First-principles data

| formula | symmetry | case | theory | remark | result | experiment |
|---|---|---|---|---|---|---|
| ZnLa2MnO6 | R-3 | - | vdW-DF-cx | - | largest on-site spin moment 2.566 Bohr magnetons | - |
| TlCdCrF6 | P312 | - | vdW-DF2 | - | harmonic average of the effective mass of holes over crystal directions 3.324 m₀; largest on-site spin moment 2.710 Bohr magnetons | - |
| Cd2Al2Se3Te2 | P-3m1 | - | PET-OMAD-S+D3(BJ) (machine-learned potential) | - | softest optical mode frequency at q = 0 (negative if unstable) 28.71 cm⁻¹ | - |
| γ-bismuth pyrostannate | - | -1% (110) biaxial strain | r2SCAN | - | energy relative to the unstrained structure 2.778 meV atom⁻¹; average in-plane stress (tensile positive) -3.048 GPa | - |
| InSc3N4 | R3m | (0001) biaxial strain, ε∥ = +3.6%, ε⊥ = 0 | r2SCAN | - | electron effective mass 0.29 m₀ | - |
| RbMnSb | P4/nmm | same cell size and shape as RbMnBi | HSE06 | - | magnetic moment 0.00 μB/atom | - |
| Ca4Ni4Al | C2/m | - | PBEsol | without LO-TO splitting | maximum zone-center phonon frequency (no LO-TO splitting) 336 cm⁻¹ | - |
| ScHfIrCo | F-43m | -2% (110) biaxial strain | PBEsol | - | magnetic moment 0.18 μB/atom | - |
| TaCoNiPt | F-43m | - | r2SCAN | - | DOS near EF (about ±0.2 eV) 0.589 states/eV per atom; mean magnitude of the group velocity on the Fermi surface 3.161 10⁵ m/s | - |
| triclinic copper(II) tungstate | - | +2.4% (001) biaxial strain | WC | - | DOS near EF (about ±0.4 eV) 0.399 states/eV per atom | - |
| BaSrCaPbSe4 | P1 | - | r2SCAN | - | electron effective mass 0.46 m₀ | - |
| Lu2InGa | P4/mmm | - | PBEsol | doubtful | DOS near EF (about ±0.2 eV) 0.584 states/eV per atom; mean magnitude of the group velocity on the Fermi surface 4.397 10⁵ m/s | - |
| Au2AgSn4 | R-3m | P = 6 GPa | r2SCAN | - | ΔV/V0 -6.447 % | - |
| CrBiTe2 | R-3m | P = 1.5 GPa | HSE06 | - | magnetic moment 0.00 μB/atom | - |
| CoO | F-43m | spins tetrahedral | PBEsol | doubtful | largest on-site spin moment 1.764 Bohr magnetons; relative energy vs. the run started with all spins parallel -35.37 meV per Co atom | CoO (Fm-3m): ordered moment 3.8 μB (for Co, bulk) |
| CoCu3 | Cmmm | same cell size and shape as CoPt3 | PBEsol | - | mean nearest-neighbor separation 2.702 Å; average of the 12 shortest interatomic distances from the Cu site 2.712 Å | - |
| TaTiVMo5 | I4mm | - | PET-OMat-S (machine-learned potential) | without LO-TO splitting | maximum zone-center phonon frequency (no LO-TO splitting) 295 cm⁻¹ | - |
| Zr6PdGa | Pm-3 | - | LAK | - | DOS near EF (about ±0.2 eV) 1.116 states/eV per atom | - |
| Ga7AlSe5S3 | P3m1 | - | HSE06+D3 | - | lattice parameter along the a axis 3.693 Å; unit cell dimension c 32.54 Å; density 4.347 g/cm³; mean nearest-neighbor separation 2.408 Å; shortest bond length from Al to its first coordination sphere 2.425 Å; longest Al bond length in the first coordination shell 2.504 Å | - |
| HgIn4P4Te | R3m | - | r2SCAN | doubtful: the gap is so narrow that the bands may be crossed or inverted | computed direct gap Eg,dir 0.016 eV | - |
| CrO3 (chromium(VI) oxide) | Pm-3m | - | r2SCAN | not the ground state | magnetic moment 0.00 μB/atom | - |
| Ti4Ru5Al | P4/mmm | - | PET-OMat-S (machine-learned potential) | - | C44 84.99 GPa; Poisson's ratio (Hill) 0.280; longitudinal sound velocity vl (polycrystalline) 6.409 km/s; transverse elastic wave velocity in the polycrystal 3.541 km/s; Debye temperature derived from elastic moduli 482.6 K | - |
| 8H-zinc sulphide | P63mc | P63mc before relaxation | HSE06 | - | ΔEf -0.94 eV atom⁻¹ | ZnS (phase not stated): formation enthalpy -206 kJ/mol, or -1.068 eV/atom (298 K) |
| WVSiGe3 | C2 | - | PET-OMat-S (machine-learned potential) | - | ΔEf -0.07 eV atom⁻¹ | - |
| Nb2AlW12 | I4/m | - | TASK | - | DOS near EF (about ±0.4 eV) 0.528 states/eV per atom | - |
| Rb4ZnCdSiSn | Cm | - | MACE-MPA-0 (machine-learned potential) | - | compression modulus 12 GPa | - |
| WCo4Pt | F-43m | - | PBEsol | - | C44 137.9 GPa; largest on-site spin moment 0.704 Bohr magnetons; Poisson's ratio (Hill) 0.294; longitudinal sound velocity vl (polycrystalline) 5.655 km/s; transverse elastic wave velocity in the polycrystal 3.055 km/s; Debye temperature derived from elastic moduli 448.7 K | - |
| Sr2Au2InGa5 | C2 | on the lattice of Sr2Zn2InGa5 | PBEsol | - | compression modulus 77 GPa | - |
| MgCd3Se2Te2 | P3m1 | - | PET-OMat-S (machine-learned potential) | without LO-TO splitting | maximum zone-center phonon frequency (no LO-TO splitting) 261 cm⁻¹ | - |
| SrMg2Ag | Cmcm | - | PBEsol | - | ΔEf -0.22 eV atom⁻¹ | - |
| Ti4AlN4 | I4/m | - | PET-OMat-S (machine-learned potential) | - | softest optical mode frequency at q = 0 (negative if unstable) 212.7 cm⁻¹ | - |
| Ga4Al3InAs6Sb2 | Cm | uniaxial strain ε = -1.2% along [100] | HSE06 | - | electron effective mass 0.10 m₀ | - |